First-principles data

According to r2SCAN, CuNiO2 (C2/m) has a ρ of 6.72 g/cc, a decomposition energy ΔEd (compound minus competing phases) of 21 meV per atom and a cohesive energy of 4.51 eV per atom.
At the r2SCAN level, VFeRu2 (No. 225) shows a net magnetization of 1.2 μ_B/atom.
At the HSE06 level, EuZr(BO3)2 (R-3) shows a HSE06 band gap of 2.65 eV.
At the r2SCAN level, Co4Fe5Ge3O16 (No. 8) shows a formation energy per atom of -1.5 eV per atom.
According to r2SCAN, LiAl2SbO6 (No. 31) has a shear modulus of elasticity of 107.3 GPa and a Young modulus of 269 GPa.
According to HSE06, LiAu2Cl3 (No. 20) has a formation energy per atom of -0.8 eV per atom.
At the r2SCAN+rVV10 level, NaCrTiO4 (P21/m) shows a formation energy per atom of -2.8 eV per atom.
At the G₀W₀@r2SCAN, before the exciton level, Rb3Ca2Br7 (No. 139) shows a calculated fundamental gap from G0W0 without electron–hole interaction of 7.01 eV.